DFT results

- Li₂GaBSe₄ (I-4): PBEsol (remark: without LO-TO splitting) top zone-centre optical mode 571 cm⁻¹